Simulation summary

At the r2SCAN+U+rVV10 level, RbTl2MnI6 in P1 shows a cell volume per atom of 41 Å³/atom. According to r²SCAN, Ca$_{8}$Rh$_{2}$Sn in C2/m, #12 has a cell volume per atom of 30 Å³/atom. According to r²SCAN, ordered Rb$_{0.5}$Li$_{0.5}$VO$_{3}$ in C2/c, #15 has a cell volume per atom of 16 Å³/atom. At the r²SCAN level, Sr$_{3}$Pd$_{2}$Sn$_{9}$ in Immm, #71 shows a cell volume per atom of 27 Å³/atom. According to r²SCAN, Ca2MgPtO6 in C2/m has a cell volume per atom of 12 Å³/atom. At the r²SCAN level, BaEr$_{4}$Si$_{5}$O$_{17}$ in P2$_{1}$/m, #11 shows a cell volume per atom of 13 Å³/atom. At the r2SCAN+rVV10 level, Pd$_{3}$VSe$_{4}$ in P-43m, #215 shows a cell volume per atom of 24 Å³/atom. According to r²SCAN, Y$_{6}$PN$_{2}$S$_{2}$ in C2/m, #12 has a cell volume per atom of 20 Å³/atom. At the r²SCAN level, Cs$_{2}$NaAu$_{3}$F$_{12}$ in R-3, #148 shows a cell volume per atom of 18 Å³/atom. At the r²SCAN level, HfTaFeCo in F-43m, #216 shows a cell volume per atom of 15 Å³/atom. According to r²SCAN, La$_{2}$Cu$_{4}$Al$_{5}$ in Fmmm, #69 has a cell volume per atom of 19 Å³/atom. According to r²SCAN, YSc6Se8 in Fm-3m has a cell volume per atom of 22 Å³/atom. At the r²SCAN level, LaHf$_{2}$Sn in Cmcm, #63 shows a cell volume per atom of 27 Å³/atom. At the r2SCAN+rVV10 level, cesium hexachloropalladate(IV) in Fm-3m, #225 shows a cell volume per atom of 29 Å³/atom. At the r²SCAN level, CaY$_{3}$Mg$_{4}$ in P4/mmm, #123 shows a cell volume per atom of 29 Å³/atom. At the r²SCAN level, SrPt2Zn3 in P6/mmm shows a cell volume per atom of 18 Å³/atom. According to r²SCAN, SrPdZn$_{2}$Sn in Imm2, #44 has a cell volume per atom of 22 Å³/atom. At the r²SCAN level, SrZnIn$_{3}$ in Cmcm, #63 shows a cell volume per atom of 26 Å³/atom. At the r²SCAN level, V$_{5}$Ni in Cmmm, #65 shows a cell volume per atom of 13 Å³/atom. According to r²SCAN, Hf$_{2}$FePt in P4/mmm, #123 has a cell volume per atom of 17 Å³/atom. At the r²SCAN level, Na$_{3}$Ir$_{2}$O$_{6}$ in R-3, #148 shows a cell volume per atom of 13 Å³/atom. At the r2SCAN+rVV10 level, CsBaNbSe$_{4}$ in P2$_{1}$/m, #11 shows a cell volume per atom of 35 Å³/atom. According to r²SCAN, Pd$_{3}$PtSb in C2/m, #12 has a cell volume per atom of 16 Å³/atom. At the r²SCAN level, Ra$_{3}$Bi$_{2}$MgO$_{9}$ in P-3m1, #164 shows a cell volume per atom of 15 Å³/atom.